Simulation summary

Compound & Functional & Work of separation (WoS) [J m-2] & Shortest interatomic distance across the interface [Å] & Interfacial dipole energy [eV] \\
\hline
PbF₂ (110) [Fm3̄m] on top of CuGaS₂ (110) [I4̄2d] & r2SCAN+rVV10 & 0.693 & 1.86 & -1.30 \\
BaTiO₃ (010) [Amm2] on top of CuBr (110) [F4̄3m] & r2SCAN+rVV10 & 0.806 & 1.91 & -1.25 \\